{"formula": "trigonal Pt₃HfS₆Se₂", "sg": "P3m1, trigonal", "xc": "MACE-MPA-0+D3(BJ) (machine-learned potential)", "bulk modulus K [GPa]": 46}
{"formula": "ZrHf2S2Se4", "sg": "P-3m1", "xc": "optB88-vdW", "bulk modulus K [GPa]": 37}
{"formula": "tetragonal InIr₂Sc₃", "sg": "P4/mmm, tetragonal", "xc": "PET-OMAD-S (machine-learned potential)", "bulk modulus K [GPa]": 104}
{"formula": "tetragonal ordered Cs₀.₂₅K₀.₂₅Rb₀.₅LiTe", "sg": "I4mm, tetragonal", "xc": "optPBE-vdW", "bulk modulus K [GPa]": 19}
{"formula": "orthorhombic ordered Ba₃Sr₀.₅Ca₁.₅Mg", "sg": "Imm2, orthorhombic", "xc": "r2SCAN", "bulk modulus K [GPa]": 12}
{"formula": "orthorhombic Sc₂Se₂Te", "sg": "Immm, orthorhombic", "xc": "MACE-MPA-0+D3(BJ) (machine-learned potential)", "bulk modulus K [GPa]": 41}
{"formula": "SrAg5Ga", "sg": "I-4m2", "xc": "PBEsol", "bulk modulus K [GPa]": 80}
{"formula": "orthorhombic PtIrSr₂N₂", "sg": "Pmmm, orthorhombic", "xc": "PBEsol", "bulk modulus K [GPa]": 116}
{"formula": "orthorhombic ZnPtBa₂", "sg": "Amm2, orthorhombic", "xc": "HSE06", "bulk modulus K [GPa]": 14}
{"formula": "trigonal BaLi₂O₂", "sg": "P-3m1, trigonal", "xc": "MACE-MPA-0 (machine-learned potential)", "bulk modulus K [GPa]": 63}
{"formula": "orthorhombic Cu₃Ag", "sg": "Pmmm, orthorhombic", "xc": "r2SCAN", "bulk modulus K [GPa]": 139}
{"formula": "tetragonal ZnLiCsSe₂", "sg": "I-4m2, tetragonal", "xc": "LDA", "bulk modulus K [GPa]": 35}
{"formula": "K2NaLiSSe", "sg": "Pmm2", "xc": "WC", "bulk modulus K [GPa]": 26}
{"formula": "Nb3HfCN3", "sg": "P4mm", "xc": "PBEsol", "bulk modulus K [GPa]": 311}
{"formula": "tetragonal NiRh₂AlC", "sg": "P4/mmm, tetragonal", "xc": "MACE-MPA-0 (machine-learned potential)", "bulk modulus K [GPa]": 211}
{"formula": "trigonal MnHg₅Se₂Te₄", "sg": "P3m1, trigonal", "xc": "MACE-MPA-0 (machine-learned potential)", "remark": "not the ground state", "bulk modulus K [GPa]": 40}